Simulation summary

| formula | symmetry | system | functional | volume [A^3/atom] |
|---|---|---|---|---|
| CaYb4O5 | I4/m, #87 | NSP calculation | DFT (r2SCAN) | 13.6 |
| CsTaF6 | R-3m | - | DFT-PBE | 20.9 |
| La2Bi4O6Te3 | C2/m, #12 | - | r2SCAN+rVV10 | 20.7 |
| Ba6(S3)(SH)2SF6 | P1, #1 | - | r2SCAN+rVV10 | 21.3 |